Relaxed structures from a DFT study of these cases:
- bis(ethylcyclopentadienyl)ruthenium adsorbed on a full inhibitor layer of bis(dimethylamino)dimethylsilane (bound by SiMe2(NMe2)2 + H* → SiC4H12N* + C2H7N; 1.9 per nm²) on a disordered RuO2 layer on Ru(0001), with 3.8 OH per nm² (a model of ruthenium's native oxide)
- the reaction O-H* + Ru(EtCp)2 → O-Ru(EtCp)* + EtCpH (Ru(EtCp)2 = bis(ethylcyclopentadienyl)ruthenium) at a full inhibitor layer of bis(dimethylamino)dimethylsilane (bound by SiMe2(NMe2)2 + H* → SiC4H12N* + C2H7N; 1.9 per nm²) on a disordered RuO2 layer on Ru(0001), with 3.8 OH per nm² (a model of ruthenium's native oxide)
- the reaction Ru(EtCp)2 → C14H17Ru* + H* (by C-H scission; Ru(EtCp)2 = bis(ethylcyclopentadienyl)ruthenium) at a full inhibitor layer of bis(dimethylamino)dimethylsilane (bound by SiMe2(NMe2)2 + H* → SiC4H12N* + C2H7N; 1.9 per nm²) on a disordered RuO2 layer on Ru(0001), with 3.8 OH per nm² (a model of ruthenium's native oxide)
- the reaction O-[C4H12NSi]* + Ru(EtCp)2 → O-Ru(EtCp)* + [C4H12NSi]EtCp (Ru(EtCp)2 = bis(ethylcyclopentadienyl)ruthenium) at a full inhibitor layer of bis(dimethylamino)dimethylsilane (bound by SiMe2(NMe2)2 + H* → SiC4H12N* + C2H7N; 1.9 per nm²) on a disordered RuO2 layer on Ru(0001), with 3.8 OH per nm² (a model of ruthenium's native oxide)
- bis(ethylcyclopentadienyl)ruthenium adsorbed on a full inhibitor layer of bis(dimethylamino)dimethylsilane (bound by SiMe2(NMe2)2 + H* → SiC4H12N* + C2H7N; 1.9 per nm²), less one molecule per cell, on a disordered RuO2 layer on Ru(0001), with 3.8 OH per nm² (a model of ruthenium's native oxide)
- the reaction Ru(EtCp)2 → C14H17Ru* + H* (by C-H scission; Ru(EtCp)2 = bis(ethylcyclopentadienyl)ruthenium) at a full inhibitor layer of bis(dimethylamino)dimethylsilane (bound by SiMe2(NMe2)2 + H* → SiC4H12N* + C2H7N; 1.9 per nm²), less one molecule per cell, on a disordered RuO2 layer on Ru(0001), with 3.8 OH per nm² (a model of ruthenium's native oxide)
- the reaction O-H* + Ru(EtCp)2 → O-Ru(EtCp)* + EtCpH (Ru(EtCp)2 = bis(ethylcyclopentadienyl)ruthenium) at a full inhibitor layer of bis(dimethylamino)dimethylsilane (bound by SiMe2(NMe2)2 + H* → SiC4H12N* + C2H7N; 1.9 per nm²), less one molecule per cell, on a disordered RuO2 layer on Ru(0001), with 3.8 OH per nm² (a model of ruthenium's native oxide)
- the reaction [C4H12NSi]* + Ru(EtCp)2 → EtCp* + [C4H12NSi]Ru(EtCp)* (Ru(EtCp)2 = bis(ethylcyclopentadienyl)ruthenium) at a full inhibitor layer of bis(dimethylamino)dimethylsilane (bound by SiMe2(NMe2)2 + H* → SiC4H12N* + C2H7N; 1.9 per nm²), less one molecule per cell, on a disordered RuO2 layer on Ru(0001), with 3.8 OH per nm² (a model of ruthenium's native oxide)

They can include metastable forms and reference structures, such as a clean host or a free molecule. Learned potentials proposed many of the starting structures, and made any amorphous part.

A slab (C26H57N3O35Ru92Si3, net moment 2.5 μB), relaxed in r2SCAN+rVV10 with the first 25 atoms held:
216
Lattice="13.485 0 0 -6.7425 11.6784 0 0 0 30" pbc="T T F"
Ru 1.348 0.779 6
Ru 4.045 0.779 6
Ru 6.742 0.779 6
Ru 9.439 0.779 6
Ru 12.136 0.779 6
Ru 0 3.114 6
Ru 2.697 3.114 6
Ru 5.394 3.114 6
Ru 8.091 3.114 6
Ru 10.788 3.114 6
Ru -1.349 5.45 6
Ru 1.348 5.45 6
Ru 4.045 5.45 6
Ru 6.742 5.45 6
Ru 9.439 5.45 6
Ru -2.697 7.786 6
Ru 0 7.786 6
Ru 2.697 7.786 6
Ru 5.394 7.786 6
Ru 8.091 7.786 6
Ru -4.046 10.121 6
Ru -1.349 10.121 6
Ru 1.348 10.121 6
Ru 4.045 10.121 6
Ru 6.742 10.121 6
Ru 5.386 1.558 8.028
Ru -1.35 3.902 8.048
Ru 1.336 3.897 8.022
Ru 4.029 3.905 8.041
Ru 9.43 3.886 8.014
Ru -2.683 6.223 8.038
Ru -0.028 6.24 8.034
Ru 2.729 6.242 8.049
Ru -4.041 8.546 8.038
Ru -1.35 8.57 8.043
Ru 1.36 8.571 8.038
Ru 6.745 8.556 8.021
Ru -5.378 10.921 8.032
Ru -2.705 10.894 8.039
Ru 0.013 1.541 8.083
Ru 10.796 1.542 8.051
Ru 2.665 1.563 8.07
Ru 8.094 1.551 8.066
Ru 6.743 3.887 8.055
Ru 5.408 6.213 8.081
Ru 8.076 6.235 8.062
Ru 4.077 8.592 8.072
Ru -0.002 10.892 8.057
Ru 2.708 10.87 8.084
Ru 5.39 10.921 8.06
Ru 1.347 5.532 10.015
Ru 6.817 10.254 10.047
Ru 6.679 0.758 10.108
Ru 4.032 0.89 10.112
Ru 5.418 3.078 10.097
Ru 10.712 3.064 10.051
Ru -0.04 3.203 10.086
Ru 2.584 3.175 10.127
Ru 9.435 5.422 10.062
Ru -2.693 7.747 10.091
Ru -0.017 7.801 10.092
Ru 2.779 7.807 10.107
Ru 8.163 7.782 10.125
Ru 1.249 10.04 10.146
Ru -3.995 10.073 10.101
Ru 9.455 0.833 10.154
Ru 12.178 0.844 10.195
Ru 8.112 3.052 10.155
Ru -1.318 5.427 10.202
Ru 6.768 5.364 10.151
Ru 4.095 5.465 10.167
Ru 5.435 7.714 10.153
Ru -1.301 10.125 10.155
Ru 1.315 0.833 10.288
Ru 4.244 10.079 10.279
O 2.593 10.791 11.393
O 9.475 2.354 11.611
O -0.614 4.266 11.833
O -2.739 9.9 11.796
O 1.21 6.172 11.944
O 6.52 0.686 12.045
O 3.983 1.357 11.991
O 9.483 5.071 11.995
O 2.226 3.52 12.101
O 5.674 7.443 12.065
O 8.439 7.661 12.129
O 2.989 8.061 12.091
O 12.062 1.265 12.157
Ru 6.825 8.962 12.241
O 5.103 10.048 12.219
O 1.329 1.101 12.313
Ru 4.107 3.317 12.338
O 6.805 4.854 12.304
Ru -3.909 11.535 12.332
Ru 6.563 11.451 12.333
Ru 6.66 2.605 12.447
O 4.136 5.343 12.416
Ru -0.273 7.56 12.62
Ru -3.019 8.055 12.617
Ru -2.162 5.479 12.742
Ru 1.666 9.435 12.67
Ru -0.839 10.501 12.776
O -5.392 10.294 12.902
Ru 0.924 4.68 13.141
Ru 8.217 5.886 13.26
Ru 2.641 6.49 13.279
Ru 9.149 2.908 13.54
Ru 5.749 6.056 13.515
O -1.441 8.737 13.548
O 10.963 3.742 13.605
O 5.244 2.89 13.681
O -0.527 5.922 13.721
O -3.414 6.563 13.816
O 1.261 7.885 13.823
O 0.732 10.643 13.79
O -2.473 11.239 13.873
H 7.722 0.862 13.977
Ru 11.936 2.042 14.018
O 7.571 1.825 14.114
O 10.161 1.474 14.237
O 12.684 0.145 14.321
O 7.141 7.109 14.316
O 0.241 3.164 14.359
O 4.217 7.064 14.449
H 5.164 11.253 14.417
O 8.375 4.344 14.465
O 2.197 5.084 14.518
H 6.476 4.323 15.039
O 5.688 4.896 15.03
H 3.425 9.826 15.115
H 1.916 0.739 15.311
H -5.083 10.687 15.296
Si -2.675 11.273 15.533
H 7.135 9.06 15.624
H 4.625 1.958 15.727
H -2.648 7.853 15.767
H -0.391 8.766 15.817
H 2.07 8.975 15.831
C -4.505 11.478 15.771
H -1.474 5.59 15.937
Si -0.01 3.549 15.952
Si 4.134 7.619 16.047
C 3.131 9.193 15.961
H 5.671 9.98 16.007
H 6.066 1.027 16.059
N 12.023 2.449 16.128
H 10.521 3.95 16.082
C 4.986 1.05 16.216
H 0.216 5.981 16.199
H -4.019 8.874 16.226
N -2.144 9.835 16.313
C -0.563 5.253 16.427
C -2.974 8.653 16.444
C 6.359 9.224 16.383
H -0.124 10.419 16.379
H -0.311 0.711 16.529
C -0.742 9.532 16.522
H 9.972 2.348 16.607
C 10.789 3.068 16.658
H 2.288 3.566 16.653
H 7.354 6.733 16.695
N 5.664 8.004 16.707
H 11.431 0.538 16.797
H 8.089 3.946 16.763
H 2.311 6.163 16.839
H -4.759 11.502 16.835
C 12.285 1.214 16.897
H 3.248 9.775 16.88
C 1.4 3.059 17.042
H 3.872 5.361 16.972
H 1.608 1.993 17.075
C 3.355 6.313 17.113
H 8.459 0.257 17.218
H 4.803 1.137 17.289
H 6.848 9.637 17.277
C 6.526 7.034 17.35
H 5.582 3.336 17.46
H -0.724 5.256 17.511
H -2.92 8.261 17.47
H -0.574 9.156 17.541
H 5.972 6.137 17.615
H 10.932 3.343 17.708
C 7.695 3.968 17.769
H 12.416 1.464 17.956
H 1.237 3.417 18.062
C 6.355 3.654 18.142
H 3.407 6.597 18.167
C 8.326 0.405 18.281
H 6.952 7.46 18.269
H -0.568 11.558 18.6
H 3.692 2.843 18.827
C 8.396 4.364 18.948
C 7.116 0.208 19.013
H 10.354 1.06 18.965
H 9.426 4.683 19
C 9.329 0.831 19.207
Ru 7.716 2.3 19.18
C 6.215 3.847 19.554
C 4.012 2.636 19.85
H 4.502 1.66 19.856
C 7.487 4.286 20.047
C 7.375 0.515 20.383
C 4.96 3.714 20.358
H 4.442 4.682 20.354
C 8.747 0.906 20.513
H 3.116 2.58 20.471
H 11.375 1.838 20.979
H 7.709 4.525 21.077
H 6.662 0.461 21.192
H 10.227 3.164 21.171
H 5.23 3.517 21.4
C 10.591 2.24 21.623
C 9.449 1.245 21.79
H 9.836 0.32 22.236
H 8.713 1.639 22.497
H 11.046 2.477 22.586

A slab (C26H57N3O35Ru92Si3, net moment 2 μB), relaxed in r2SCAN+rVV10 with the first 25 atoms held:
216
Lattice="13.485 0 0 -6.7425 11.6784 0 0 0 30" pbc="T T F"
Ru 1.348 0.779 6
Ru 4.045 0.779 6
Ru 6.742 0.779 6
Ru 9.439 0.779 6
Ru 12.136 0.779 6
Ru 0 3.114 6
Ru 2.697 3.114 6
Ru 5.394 3.114 6
Ru 8.091 3.114 6
Ru 10.788 3.114 6
Ru -1.349 5.45 6
Ru 1.348 5.45 6
Ru 4.045 5.45 6
Ru 6.742 5.45 6
Ru 9.439 5.45 6
Ru -2.697 7.786 6
Ru 0 7.786 6
Ru 2.697 7.786 6
Ru 5.394 7.786 6
Ru 8.091 7.786 6
Ru -4.046 10.121 6
Ru -1.349 10.121 6
Ru 1.348 10.121 6
Ru 4.045 10.121 6
Ru 6.742 10.121 6
Ru 5.385 1.559 8.03
Ru -1.353 3.898 8.046
Ru 1.336 3.897 8.023
Ru 4.022 3.909 8.039
Ru 9.43 3.879 8.01
Ru -2.678 6.225 8.034
Ru -0.023 6.241 8.032
Ru 2.73 6.245 8.047
Ru -4.04 8.545 8.037
Ru -1.35 8.569 8.041
Ru 1.36 8.572 8.036
Ru 6.742 8.555 8.017
Ru -5.379 10.92 8.029
Ru -2.705 10.895 8.035
Ru 0.011 1.538 8.082
Ru 10.79 1.543 8.061
Ru 2.661 1.561 8.07
Ru 8.097 1.561 8.084
Ru 6.75 3.882 8.059
Ru 5.407 6.214 8.076
Ru 8.074 6.237 8.054
Ru 4.075 8.592 8.073
Ru 0.002 10.894 8.051
Ru 2.709 10.885 8.103
Ru 5.391 10.917 8.057
Ru 9.441 5.421 10.039
Ru 1.352 5.529 10.011
Ru 6.817 10.247 10.043
Ru 6.664 0.744 10.116
Ru 4.02 0.879 10.106
Ru 5.415 3.082 10.088
Ru 10.713 3.065 10.063
Ru -0.037 3.201 10.084
Ru 2.592 3.186 10.117
Ru 6.766 5.363 10.141
Ru -2.692 7.742 10.093
Ru -0.011 7.799 10.094
Ru 2.781 7.802 10.112
Ru 8.163 7.784 10.121
Ru 1.251 10.04 10.141
Ru -3.987 10.072 10.096
Ru -1.302 10.122 10.138
Ru 9.455 0.84 10.19
Ru 12.173 0.851 10.199
Ru 8.123 3.063 10.209
Ru -1.312 5.431 10.193
Ru 4.097 5.456 10.16
Ru 5.434 7.708 10.155
Ru 1.309 0.827 10.287
Ru 4.241 10.072 10.278
O 2.595 10.789 11.395
O 9.529 2.461 11.712
O -0.617 4.246 11.832
O -2.754 9.886 11.797
O 1.23 6.133 11.945
O 6.356 0.614 12.031
O 3.932 1.324 11.999
O 9.541 5.097 11.96
O 12.061 1.25 12.138
O 2.242 3.495 12.079
O 5.684 7.402 12.062
O 8.436 7.655 12.114
O 3.014 8.021 12.096
O 6.816 4.787 12.245
Ru 6.812 8.941 12.233
O 5.093 10.03 12.224
O 1.311 1.091 12.309
Ru 6.559 2.536 12.331
Ru 6.546 11.441 12.319
Ru -3.944 11.505 12.335
Ru 4.108 3.227 12.428
O 4.152 5.274 12.434
Ru -0.246 7.536 12.618
Ru -3.035 8.042 12.611
Ru 1.678 9.397 12.65
Ru -2.127 5.495 12.722
Ru -0.853 10.459 12.78
O -5.417 10.271 12.905
Ru 0.933 4.641 13.14
Ru 8.247 5.81 13.213
Ru 2.665 6.444 13.279
Ru 5.779 5.991 13.495
O -1.441 8.688 13.543
H 7.874 0.76 13.681
Ru 9.53 2.711 13.679
O 5.324 2.806 13.733
O -0.489 5.906 13.72
O 7.798 1.73 13.796
O 11.102 3.888 13.825
O -3.403 6.544 13.806
O 1.287 7.852 13.812
O 0.731 10.594 13.773
O -2.49 11.182 13.871
Ru 11.913 2.053 14.039
O 10.281 1.082 14.222
O 8.416 4.145 14.187
O 12.843 0.232 14.326
O 7.209 7.008 14.295
O 0.223 3.13 14.385
O 4.25 7.003 14.441
O 2.21 5.043 14.518
H 5.386 11.306 14.57
H 6.401 4.153 14.947
O 5.738 4.857 15.03
H 3.385 9.766 15.146
H 2.015 0.804 15.373
H 7.046 9.11 15.449
H -5.058 10.766 15.367
Si -2.623 11.237 15.538
H 6.189 0.941 15.767
H 4.725 1.892 15.798
H -2.669 7.812 15.755
H 2.062 8.85 15.844
C -4.434 11.532 15.827
H -1.499 5.615 15.9
H -0.39 8.693 15.852
Si -0.071 3.552 15.963
Si 4.169 7.559 16.037
C 3.115 9.101 15.976
H 5.59 9.973 15.991
N 11.948 2.461 16.138
H 10.475 3.986 16.116
C 5.165 0.956 16.151
H 0.189 5.978 16.225
H -4.032 8.864 16.155
C 6.338 9.236 16.282
N -2.141 9.783 16.314
C -0.612 5.263 16.422
C -3.001 8.62 16.418
H -0.379 0.73 16.544
H -0.117 10.334 16.451
H 9.885 2.359 16.56
C -0.751 9.454 16.559
C 10.71 3.072 16.656
H 2.217 3.546 16.703
H 8.024 3.897 16.677
H 7.433 6.78 16.656
N 5.702 7.999 16.656
H 11.357 0.546 16.793
C 12.208 1.224 16.904
H 2.404 6.056 16.857
H 3.216 9.663 16.909
H -4.659 11.567 16.897
H 3.989 5.301 16.987
H 1.502 1.996 17.148
C 1.314 3.064 17.089
C 3.445 6.238 17.123
H 6.896 9.654 17.131
H 5.207 0.982 17.24
H 8.41 0.184 17.346
C 6.607 7.078 17.314
H 5.533 3.263 17.39
H -3 8.231 17.446
H -0.808 5.264 17.5
H 6.083 6.174 17.615
H -0.621 9.058 17.576
H 10.814 3.298 17.722
C 7.628 3.95 17.681
H 12.329 1.468 17.965
H 1.143 3.448 18.098
C 6.294 3.627 18.061
H 3.495 6.535 18.173
H 7.032 7.546 18.213
C 8.303 0.409 18.398
H 3.701 2.683 18.774
C 8.31 4.421 18.843
H -0.564 11.528 18.823
H 9.33 4.772 18.885
H 10.334 1.147 18.975
C 7.12 0.239 19.179
Ru 7.678 2.355 19.179
C 9.321 0.921 19.261
C 6.137 3.886 19.459
C 3.992 2.594 19.822
H 4.523 1.648 19.942
C 7.394 4.379 19.938
H 4.309 4.696 20.151
C 4.875 3.76 20.251
H 3.077 2.557 20.417
C 7.41 0.652 20.514
C 8.775 1.08 20.575
H 11.373 2.138 20.873
H 10.187 3.433 21.046
H 7.601 4.679 20.954
H 6.722 0.637 21.347
H 5.131 3.667 21.311
C 10.603 2.548 21.53
C 9.506 1.526 21.802
H 9.944 0.647 22.291
H 8.782 1.939 22.509
H 11.092 2.854 22.456

A slab (C26H57N3O35Ru92Si3, net moment 1.3 μB), relaxed in r2SCAN+rVV10 with the first 25 atoms held:
216
Lattice="13.485 0 0 -6.7425 11.6784 0 0 0 30" pbc="T T F"
Ru 1.348 0.779 6
Ru 4.045 0.779 6
Ru 6.742 0.779 6
Ru 9.439 0.779 6
Ru 12.136 0.779 6
Ru 0 3.114 6
Ru 2.697 3.114 6
Ru 5.394 3.114 6
Ru 8.091 3.114 6
Ru 10.788 3.114 6
Ru -1.349 5.45 6
Ru 1.348 5.45 6
Ru 4.045 5.45 6
Ru 6.742 5.45 6
Ru 9.439 5.45 6
Ru -2.697 7.786 6
Ru 0 7.786 6
Ru 2.697 7.786 6
Ru 5.394 7.786 6
Ru 8.091 7.786 6
Ru -4.046 10.121 6
Ru -1.349 10.121 6
Ru 1.348 10.121 6
Ru 4.045 10.121 6
Ru 6.742 10.121 6
Ru 10.8 1.54 8.024
Ru 5.367 1.573 8.044
Ru -1.332 3.909 8.031
Ru 1.353 3.889 8.046
Ru 6.74 3.886 8.049
Ru 9.427 3.894 8.007
Ru -0.028 6.235 8.03
Ru -4.041 8.549 8.041
Ru -1.361 8.559 8.034
Ru 1.353 8.568 8.023
Ru 6.741 8.558 8.02
Ru -5.377 10.921 8.033
Ru -2.712 10.915 8.048
Ru -0.007 10.881 8.032
Ru 0.02 1.539 8.078
Ru 2.674 1.576 8.1
Ru 8.082 1.56 8.058
Ru 4.026 3.897 8.061
Ru -2.692 6.214 8.052
Ru 2.726 6.234 8.051
Ru 5.393 6.225 8.081
Ru 8.086 6.234 8.066
Ru 4.074 8.593 8.074
Ru 2.703 10.863 8.066
Ru 5.387 10.922 8.06
Ru 10.744 3.065 9.998
Ru 1.34 5.527 10.027
Ru 6.799 10.239 10.045
Ru 6.649 0.719 10.091
Ru 9.469 0.813 10.117
Ru 5.446 3.079 10.115
Ru -0.045 3.191 10.086
Ru 6.751 5.431 10.13
Ru 9.405 5.371 10.106
Ru -2.711 7.729 10.098
Ru -0.03 7.799 10.075
Ru 2.747 7.803 10.091
Ru 8.132 7.797 10.115
Ru 1.241 10.029 10.118
Ru -3.978 10.069 10.11
Ru -1.313 10.105 10.108
Ru 4.033 0.906 10.196
Ru 12.183 0.853 10.174
Ru 8.094 3.056 10.173
Ru 2.589 3.193 10.236
Ru -1.326 5.415 10.204
Ru 4.072 5.441 10.186
Ru 5.397 7.735 10.17
Ru 1.33 0.828 10.292
Ru 4.21 10.105 10.276
O 2.536 10.787 11.396
O 9.605 2.337 11.497
O -0.661 4.215 11.857
O -2.861 9.835 11.855
O 6.541 0.324 11.999
O 1.11 6.106 11.958
O 4.04 1.317 12.134
O 12.091 1.338 12.127
O 9.279 4.834 12.086
O 6.701 5.346 12.12
O 5.451 7.598 12.125
O 8.336 7.701 12.149
O 2.84 8.03 12.074
Ru 6.819 2.174 12.241
O 2.123 3.477 12.234
O 5.039 10.132 12.204
O 1.332 1.089 12.316
Ru 6.739 9.023 12.25
Ru 6.525 11.496 12.339
Ru -3.924 11.513 12.377
O 4.005 5.338 12.517
Ru 3.975 3.26 12.617
Ru -0.401 7.502 12.578
Ru -3.131 7.988 12.607
Ru -2.272 5.41 12.687
Ru 1.529 9.439 12.651
Ru -0.991 10.333 12.806
O -5.464 10.325 12.941
O 5.804 3.317 13.147
Ru 0.764 4.643 13.19
Ru 8.98 3.012 13.258
Ru 8.077 5.991 13.274
Ru 2.502 6.543 13.286
Ru 5.587 6.22 13.48
O -1.564 8.603 13.602
O 10.833 3.778 13.702
O -0.686 5.908 13.708
O -3.506 6.449 13.769
O 1.094 7.895 13.795
O 0.563 10.535 13.842
O 10.025 1.478 13.929
H 3.596 9.971 13.938
Ru 11.769 2.063 13.988
H 8.025 0.858 14.082
O 7.663 1.767 14.113
O -2.652 11.072 14.058
O 12.593 0.196 14.311
O 8.128 4.352 14.345
O 7.028 7.195 14.377
H 5.111 11.26 14.419
O -0.021 3.285 14.565
O 4.021 7.127 14.568
C 3.912 2.63 14.681
O 2.017 5.197 14.724
H -4.707 8.462 14.658
H 2.801 4.623 14.844
H 6.044 1.969 14.938
H 6.621 4.502 14.912
C 3.27 9.887 14.986
H 1.774 0.694 15.122
O 5.746 4.967 15.05
H 2.209 10.129 15.07
C 5.063 2.098 15.356
C -3.976 8.723 15.423
H 6.213 9.183 15.398
Si -3.37 10.474 15.429
H -3.179 7.983 15.455
H 1.898 3.016 15.565
H -2.257 5.672 15.638
H 3.784 10.672 15.55
H -5.76 10.893 15.573
C 2.91 2.689 15.721
H -0.5 10.082 15.68
Si 3.623 8.226 15.759
C -4.887 11.507 15.78
H 9.911 3.788 15.924
Si -0.65 3.765 16.026
H 1.303 7.501 16.046
N 11.564 2.474 16.093
H -0.683 6.199 16.23
H 9.51 2.111 16.308
Ru 4.589 3.942 16.318
C -1.439 5.416 16.307
H -4.533 8.629 16.364
H 7.482 0.904 16.543
C 10.217 2.917 16.496
C 6.069 9.227 16.48
H 12.894 0.902 16.588
C -0.976 9.815 16.622
C 2.149 7.624 16.722
H -1.064 8.717 16.662
H 1.794 0.177 16.812
H 11.173 0.518 16.751
C 4.797 1.851 16.75
H 7.393 6.424 16.755
H 5.999 10.281 16.787
N -2.259 10.482 16.775
C 11.928 1.293 16.897
N 4.904 8.477 16.887
H 6.975 8.81 16.933
C 3.434 2.203 16.953
H 8.14 4.869 16.968
H 7.427 2.576 17.097
H 4.907 6.381 17.076
H 2.331 6.667 17.215
H -1.811 5.409 17.338
C 7.218 1.544 17.387
H 1.307 4.22 17.443
H -0.299 10.113 17.436
C 0.468 3.524 17.492
C 7.652 5.685 17.518
H 1.871 8.361 17.481
H 0.857 2.513 17.597
H 10.209 3.158 17.566
C 5.091 5.52 17.706
C 5.761 1.367 17.775
H 5.549 0.314 17.94
H 2.913 2.162 17.897
H 11.952 1.554 17.961
H 9.539 6.629 17.988
C 6.402 5.174 18.146
C -2.847 10.137 18.057
H 7.87 1.287 18.225
H -2.958 9.048 18.191
H -3.832 10.592 18.178
C 4.728 8.522 18.323
H -0.109 3.762 18.391
C 4.156 4.741 18.44
H 3.101 4.956 18.543
C 8.652 6.272 18.515
H 3.866 7.937 18.637
H 5.553 1.885 18.712
H 4.599 9.555 18.684
H 5.609 8.103 18.829
H -2.212 10.495 18.88
H 8.217 7.114 19.059
C 6.266 4.299 19.264
H 8.969 5.531 19.252
C 4.927 4.03 19.45
H 7.084 3.861 19.819
H 4.505 3.372 20.199

A slab (C26H57N3O35Ru92Si3, net moment 1.5 μB), relaxed in r2SCAN+rVV10 with the first 25 atoms held:
216
Lattice="13.485 0 0 -6.7425 11.6784 0 0 0 30" pbc="T T F"
Ru 1.348 0.779 6
Ru 4.045 0.779 6
Ru 6.742 0.779 6
Ru 9.439 0.779 6
Ru 12.136 0.779 6
Ru 0 3.114 6
Ru 2.697 3.114 6
Ru 5.394 3.114 6
Ru 8.091 3.114 6
Ru 10.788 3.114 6
Ru -1.349 5.45 6
Ru 1.348 5.45 6
Ru 4.045 5.45 6
Ru 6.742 5.45 6
Ru 9.439 5.45 6
Ru -2.697 7.786 6
Ru 0 7.786 6
Ru 2.697 7.786 6
Ru 5.394 7.786 6
Ru 8.091 7.786 6
Ru -4.046 10.121 6
Ru -1.349 10.121 6
Ru 1.348 10.121 6
Ru 4.045 10.121 6
Ru 6.742 10.121 6
Ru 10.798 1.54 8.023
Ru 5.361 1.576 8.048
Ru -1.332 3.91 8.03
Ru 1.354 3.89 8.047
Ru 9.428 3.896 8.004
Ru -0.027 6.235 8.03
Ru 2.724 6.235 8.048
Ru -4.041 8.548 8.045
Ru -1.364 8.555 8.031
Ru 1.353 8.568 8.02
Ru 6.743 8.556 8.02
Ru -5.376 10.923 8.033
Ru -2.713 10.921 8.046
Ru -0.006 10.88 8.025
Ru 0.02 1.538 8.078
Ru 2.671 1.574 8.102
Ru 8.082 1.56 8.056
Ru 4.028 3.901 8.066
Ru 6.74 3.886 8.056
Ru -2.693 6.214 8.055
Ru 5.391 6.226 8.083
Ru 8.085 6.234 8.07
Ru 4.075 8.595 8.075
Ru 2.702 10.865 8.064
Ru 5.386 10.923 8.058
Ru 10.746 3.065 9.995
Ru 1.342 5.528 10.028
Ru 6.793 10.22 10.037
Ru 6.637 0.71 10.081
Ru 9.464 0.813 10.119
Ru 5.45 3.08 10.121
Ru -0.043 3.19 10.086
Ru 6.743 5.43 10.137
Ru 9.403 5.367 10.109
Ru -2.713 7.728 10.105
Ru -0.032 7.803 10.071
Ru 2.744 7.806 10.086
Ru 8.125 7.799 10.119
Ru 1.241 10.032 10.113
Ru -3.963 10.067 10.114
Ru -1.311 10.098 10.088
Ru 4.023 0.918 10.211
Ru 12.179 0.858 10.175
Ru 8.097 3.062 10.166
Ru 2.59 3.202 10.229
Ru -1.326 5.414 10.204
Ru 4.063 5.445 10.181
Ru 5.401 7.741 10.173
Ru 1.326 0.835 10.305
Ru 4.203 10.112 10.272
O 2.52 10.797 11.401
O 9.631 2.328 11.502
O -0.651 4.209 11.86
O -2.929 9.816 11.884
O 6.477 0.298 11.981
O 1.099 6.118 11.955
O 12.088 1.337 12.13
O 9.262 4.819 12.085
O 6.663 5.328 12.135
O 5.444 7.596 12.14
O 2.816 8.053 12.066
O 4.012 1.34 12.151
Ru 6.858 2.132 12.207
O 2.143 3.492 12.243
O 8.295 7.677 12.168
O 5.033 10.141 12.197
O 1.318 1.11 12.319
Ru 6.725 9.028 12.253
Ru 6.526 11.499 12.33
Ru -3.936 11.523 12.376
O 3.988 5.345 12.54
Ru -0.431 7.499 12.573
Ru -3.172 7.962 12.611
Ru 1.491 9.45 12.648
Ru 3.977 3.267 12.717
Ru -2.281 5.396 12.685
Ru -1.045 10.307 12.8
O -5.471 10.331 12.933
O 5.833 3.255 13.13
Ru 0.773 4.649 13.188
Ru 9.011 2.984 13.264
Ru 8.05 5.955 13.284
Ru 2.485 6.568 13.282
Ru 5.56 6.219 13.496
O -1.61 8.577 13.608
O 10.848 3.782 13.718
O -0.697 5.902 13.706
O -3.527 6.417 13.774
O 1.062 7.904 13.785
H 3.526 10.038 13.828
O 0.497 10.528 13.844
H 8.061 0.806 14.034
O 10.055 1.48 13.973
Ru 11.801 2.057 13.99
O 7.692 1.71 14.071
O -2.66 11.072 14.082
O 12.615 0.174 14.31
O 8.12 4.3 14.337
O 7.005 7.123 14.433
H 5.12 11.25 14.38
H -4.826 8.507 14.506
O 0.037 3.265 14.569
O 4.005 7.184 14.573
C 4.002 2.708 14.716
O 2.044 5.211 14.72
H 2.845 4.665 14.783
H 6.125 1.933 14.918
H 6.525 4.406 14.877
C 3.213 9.968 14.881
H 2.161 10.232 14.992
O 5.686 4.889 15.074
H 1.888 0.781 15.217
C -4.131 8.726 15.314
C 5.168 2.103 15.374
H -3.377 7.945 15.389
H 6.198 9.162 15.39
Si -3.416 10.427 15.404
H 3.749 10.755 15.42
H -5.767 11.026 15.576
H 2.046 3.165 15.664
H -2.143 5.672 15.672
Si 3.552 8.324 15.692
H -0.578 9.793 15.666
C 3.048 2.8 15.773
C -4.848 11.553 15.824
H 9.995 3.818 15.916
Si -0.581 3.726 16.031
H 1.23 7.614 15.966
N 11.607 2.467 16.103
H -0.547 6.155 16.241
H -4.748 8.65 16.216
H 7.341 0.328 16.307
H 9.547 2.157 16.314
C -1.325 5.394 16.334
H 7.514 6.26 16.355
C 10.274 2.947 16.501
C 6.032 9.258 16.465
H 12.899 0.869 16.598
H -1.242 8.415 16.561
C -1.086 9.505 16.585
H 11.171 0.511 16.729
C 4.881 1.706 16.704
Ru 4.866 3.862 16.679
C 2.067 7.737 16.652
H 6.068 10.321 16.737
H 8.263 4.741 16.79
N -2.328 10.24 16.759
H 1.85 0.164 16.876
C 11.936 1.273 16.898
H 7.601 1.948 16.932
N 4.785 8.651 16.864
C 3.556 2.189 16.963
H 6.877 8.758 16.957
H 5.026 6.746 17.134
H 2.243 6.776 17.137
C 7.238 0.953 17.196
C 7.716 5.593 17.198
H -1.681 5.402 17.371
H 1.776 8.473 17.407
H -0.409 9.717 17.425
C 0.521 3.438 17.511
H 1.341 4.158 17.525
H 0.931 2.431 17.568
H 10.268 3.2 17.57
C 5.79 0.994 17.655
C 5.162 5.827 17.69
H -1.34 11.659 17.717
C 6.426 5.125 17.764
H 9.505 6.634 17.799
H 3.003 2.061 17.881
H 7.881 0.538 17.977
H 11.948 1.517 17.967
C -2.949 9.874 18.017
H -3.096 8.786 18.112
H -3.923 10.353 18.135
C 8.567 6.307 18.25
C 4.55 8.817 18.279
H -0.088 3.609 18.404
C 4.189 5.112 18.405
C 6.198 3.948 18.495
H 3.156 5.385 18.549
H 8.057 7.191 18.643
H 3.643 8.306 18.596
H 4.463 9.879 18.559
H 5.697 1.427 18.654
H 6.936 3.189 18.701
C 4.817 3.912 18.872
H 5.387 8.399 18.859
H -2.318 10.185 18.864
H 8.8 5.652 19.094
H 4.346 3.137 19.455
